DFT results

Within PBE+D3(BJ), SnSSe (P6₃mc, no. 186) (+1.6% (0001) biaxial strain, out-of-plane dimension fixed) is found to have a mean distance to the closest neighbouring atom of 2.662 angstrom, a minimum first-shell distance around Sn of 2.633 angstrom and a longest Sn–X distance (X = first-shell neighbor) of 2.719 angstrom.
Within r2SCAN, an ultrathin sheet of CdSeMoO₆ (+1.5% in-plane biaxial strain) is found to have a mean distance to the closest neighbouring atom of 1.807 angstrom, a thickness t measured between outermost atomic centres of 7.743 angstrom, a minimum first-shell distance around Cd of 2.229 angstrom and a longest Cd–X distance (X = first-shell neighbor) of 2.229 angstrom.
Within PBEsol, Sn5Ge11 (Pmm2) (+1.5% biaxial strain in the (010) plane, other dimensions held) is found to have a mean distance to the closest neighbouring atom of 2.539 angstrom, a minimum first-shell distance around Sn of 2.653 angstrom and a longest Sn–X distance (X = first-shell neighbor) of 2.684 angstrom.
silica (P1, no. 1) (+1% (001) biaxial strain, out-of-plane dimension fixed) was studied in PBEsol, where its mean distance to the closest neighbouring atom equals 1.634 angstrom, its minimum first-shell distance around Si equals 1.623 angstrom and its longest Si–X distance (X = first-shell neighbor) equals 1.655 angstrom.
Sn2SSe3 (P-3m1) (+3% biaxial strain in the (0001) plane, other dimensions held) was studied in PBE+D3(BJ), where its mean distance to the closest neighbouring atom equals 2.723 angstrom, its minimum first-shell distance around S equals 2.663 angstrom and its longest S–X distance (X = first-shell neighbor) equals 2.663 angstrom.
Within PBE, La₂PbSiO₆ (I4/m, no. 87) (fixed La₂PbGeO₆ cell) is found to have a mean distance to the closest neighbouring atom of 2.027 angstrom and an average Si-site bond length (6 nearest neighbors) of 1.845 angstrom.
Within PBEsol, a sheet of CuGaSeTe is found to have a mean distance to the closest neighbouring atom of 2.424 angstrom, a thickness t measured between outermost atomic centres of 4.450 angstrom, a unit cell dimension a of 3.890 angstrom and an average Cu-site bond length (4 nearest neighbors) of 2.423 angstrom.
PbHg₄S₅ (Imm2, no. 44) (+2% (100) biaxial strain, out-of-plane dimension fixed) was studied in PBE, where its mean distance to the closest neighbouring atom equals 2.649 angstrom, its minimum first-shell distance around S equals 2.610 angstrom and its longest S–X distance (X = first-shell neighbor) equals 2.957 angstrom.
YLuTa₂O₈ (P2, no. 3) (+3% (001) biaxial strain, out-of-plane dimension fixed) was studied in PBEsol, where its mean distance to the closest neighbouring atom equals 1.989 angstrom, its minimum first-shell distance around O equals 1.892 angstrom and its longest O–X distance (X = first-shell neighbor) equals 2.023 angstrom.
Within PBE, ordered W₀.₅Mo₀.₅N (Imm2, no. 44) (+3.6% (001) biaxial strain, out-of-plane dimension fixed) is found to have a mean distance to the closest neighbouring atom of 2.203 angstrom, a minimum first-shell distance around W of 2.228 angstrom and a longest W–X distance (X = first-shell neighbor) of 2.266 angstrom.
Na2AuInP2 (P-4m2) (on the lattice of Na2AgInP2) was studied in PBE, where its mean distance to the closest neighbouring atom equals 2.796 angstrom and its average Au-site bond length (12 nearest neighbors) equals 3.018 angstrom.
KLaHf₂O₆ (Amm2, no. 38) (fixed KLaTi₂O₆ cell) was studied in PBE, where its mean distance to the closest neighbouring atom equals 2.108 angstrom and its average Hf-site bond length (6 nearest neighbors) equals 1.988 angstrom.
An ultrathin sheet of vanadium(III) oxybromide (ε = +4% along the shortest lattice translation, zero transverse strain) was studied in PBE, where its mean distance to the closest neighbouring atom equals 2.155 angstrom, its thickness t measured between outermost atomic centres equals 5.336 angstrom, its minimum first-shell distance around V equals 1.963 angstrom and its longest V–X distance (X = first-shell neighbor) equals 2.173 angstrom.
La2FeGaO6 (R-3) (on the lattice of La2FeAlO6) was studied in PBE, where its mean distance to the closest neighbouring atom equals 2.042 angstrom and its average Ga-site bond length (6 nearest neighbors) equals 1.963 angstrom.
Within r2SCAN, AuIn4 (Ccce) (+4.5% shear strain between [001] and [010]) is found to have a mean distance to the closest neighbouring atom of 2.859 angstrom, a minimum first-shell distance around Au of 2.858 angstrom and a longest Au–X distance (X = first-shell neighbor) of 2.865 angstrom.
Ga₂AlSb₃ (C2/m, no. 12) (+2% (001) biaxial strain, out-of-plane dimension fixed) was studied in r2SCAN, where its mean distance to the closest neighbouring atom equals 2.907 angstrom, its minimum first-shell distance around Sb equals 2.907 angstrom and its longest Sb–X distance (X = first-shell neighbor) equals 3.238 angstrom.
Hf6VSiC4 (P-6m2) (on the lattice of Ti6VSiC4) was studied in r2SCAN, where its mean distance to the closest neighbouring atom equals 2.249 angstrom and its average Hf-site bond length (first coordination sphere) equals 2.184 angstrom.
Within PBE, ordered Ge₀.₈₇₅Si₀.₁₂₅ (Amm2, no. 38) (sheared by +6.75% between the [001] and [100] axes) is found to have a mean distance to the closest neighbouring atom of 2.443 angstrom, a minimum first-shell distance around Si of 2.422 angstrom and a longest Si–X distance (X = first-shell neighbor) of 2.503 angstrom.
ordered Sc₀.₅Ga₀.₅N (R3̄m, no. 166) (fixed ScInN₂ cell) was studied in PBE, where its mean distance to the closest neighbouring atom equals 2.298 angstrom and its average Ga-site bond length (6 nearest neighbors) equals 2.288 angstrom.
Ba₃B₆Ge₂O₁₆ (P1̄, no. 2) (+2% (001) biaxial strain, out-of-plane dimension fixed) was studied in PBEsol, where its mean distance to the closest neighbouring atom equals 1.608 angstrom, its minimum first-shell distance around O equals 1.348 angstrom and its longest O–X distance (X = first-shell neighbor) equals 1.523 angstrom.
Within PBE, Li₂Mg (Cmcm, no. 63) (fixed Li₂In cell) is found to have a mean distance to the closest neighbouring atom of 2.856 angstrom and an average Mg-site bond length (14 nearest neighbors) of 3.097 angstrom.
Within PBEsol, ordered Ge₂.₅Si₀.₅C (R3m, no. 160) (+2% (0001) biaxial strain, out-of-plane dimension fixed) is found to have a mean distance to the closest neighbouring atom of 2.138 angstrom, a minimum first-shell distance around C of 1.987 angstrom and a longest C–X distance (X = first-shell neighbor) of 2.190 angstrom.
Ga2SeS (P63mc) (+2% uniaxial strain along [1-100], other dimensions held) was studied in PBE+D3(BJ), where its mean distance to the closest neighbouring atom equals 2.415 angstrom, its minimum first-shell distance around Ga equals 2.377 angstrom and its longest Ga–X distance (X = first-shell neighbor) equals 2.465 angstrom.
An ultrathin sheet of ZnSiS₃ was studied in PBEsol, where its mean distance to the closest neighbouring atom equals 2.296 angstrom, its thickness t measured between outermost atomic centres equals 5.860 angstrom, its unit cell dimension a equals 3.439 angstrom and its average S-site bond length (first coordination sphere) equals 2.500 angstrom.